DFT results

[PET-MAD-S 1.6+D3(BJ) (machine-learned potential)] SnGeS2Se2 (space group Cm, no. 8), +2% equibiaxial strain in (100): elastic strain energy = 8.573 meV/atom, ⟨σ_∥⟩ (tension positive) = 2.930 GPa
[CHGNet 0.3.0 (machine-learned potential)] MnFe3Ni12 (space group P4/mmm, no. 123), under uniaxial strain of +1% in the [110] direction: elastic strain energy = 0.372 meV/atom, stress along the uniaxial loading direction (positive for tension) = 1.033 GPa
[r²SCAN] Sr2CaGa2As4 (space group C2/m, no. 12), -3.6% equibiaxial strain in (001): elastic strain energy = 23.28 meV/atom, ⟨σ_∥⟩ (tension positive) = -4.278 GPa
[PET-OMat-S (machine-learned potential)] NbSn2 (space group Fddd), -0.8% biaxial strain in the (001) plane: elastic strain energy = 1.856 meV/atom, ⟨σ_∥⟩ (tension positive) = -1.658 GPa
[MACE-MPA-0 (machine-learned potential)] TaNb9 (space group P4/mmm), -1% biaxial strain in the (001) plane: elastic strain energy = 2.782 meV/atom, ⟨σ_∥⟩ (tension positive) = -2.475 GPa
[EAM (force field)] Fe2CoPt2Ni3 (space group Pmmm), -0.75% uniaxial strain along [100]: elastic strain energy = 0.126 meV/atom, stress along the uniaxial loading direction (positive for tension) = -0.443 GPa
[r²SCAN] NiPbH6 (space group R-3m, no. 166), +2.4% equibiaxial strain in (10-10): elastic strain energy = 2.383 meV/atom, ⟨σ_∥⟩ (tension positive) = 1.922 GPa
[PBEsol] CoPSe (space group P21/c), +2.4% biaxial strain in the (100) plane (remark: doubtful: two programs disagree under PBEsol): elastic strain energy = 18.43 meV/atom
[r²SCAN] Li6PO5I (space group F-43m, no. 216), +1% equibiaxial strain in (001): elastic strain energy = 0.496 meV/atom, ⟨σ_∥⟩ (tension positive) = 1.304 GPa
[r2SCAN+D4+SOC] Fr2ZnCdAs2 (space group P-6m2, no. 187), +1.5% equibiaxial strain in (0001), other strain components zero: elastic strain energy = 4.638 meV/atom, ⟨σ_∥⟩ (tension positive) = 1.415 GPa
[EAM (force field)] FeCoPd4Ni5 (space group Cm, no. 8), +3% equibiaxial strain in (001): elastic strain energy = 12.34 meV/atom, ⟨σ_∥⟩ (tension positive) = 4.842 GPa
[PBEsol] InGa6As3Sb4 (space group R3m), -3% biaxial strain in the (0001) plane: elastic strain energy = 19.80 meV/atom, ⟨σ_∥⟩ (tension positive) = -4.001 GPa